Calculations on F(O)–N(O) in argutite (germanium(IV) oxide) (charge +1, spin 1/2, about C2v symmetry, nucleus: Ge with 4 O at 1.81 to 1.89 Å, 1 N at 1.89 Å and 1 F at 2.07 Å, 1.89 Å from the atom with the most spin, mean of 2 alike) with DD-PBE0 on HSE06 geometries (remark: the isotropic part lacks core polarization) yield an isotropic hyperfine coupling A_iso of the ⁷³Ge nucleus of 22.6 MHz and an anisotropic ⁷³Ge hyperfine coupling constant b (A∥ = a + 2b) of 0.48 MHz.

Calculations on Cd(Ge) in diamond-cubic germanium (Fd-3m) (at the measured lattice, charge 0, spin 1, about C3v symmetry, nucleus: Ge with 3 Ge at 2.43 Å and 1 Cd at 2.51 Å, 4.17 Å from the atom with the most spin) with PBEsol on HSE06 geometries (remark: probably depends on the cell's size; sensitive to the k-mesh; rough, as it's sensitive to the k-mesh; the isotropic part lacks core polarization) yield an isotropic hyperfine coupling A_iso of the ⁷³Ge nucleus of 1.92 MHz and an anisotropic ⁷³Ge hyperfine coupling constant b (A∥ = a + 2b) of 0.17 MHz.

Calculations on Ga(Si)–H(i) in zinc-blende SiGe (an ordered alloy, charge -1, spin 1/2, about Cs symmetry, nucleus: Ge with 1 H at 1.72 Å, 2 Si at 2.36 Å and 1 Ga at 2.40 Å, 3.29 Å from the atom with the most spin) with PBEsol on HSE06 geometries (remark: this charge is never the stable one; probably depends on the cell's size; the isotropic part lacks core polarization) yield an isotropic hyperfine coupling A_iso of the ⁷³Ge nucleus of -18.4 MHz and an anisotropic ⁷³Ge hyperfine coupling constant b (A∥ = a + 2b) of -5.78 MHz.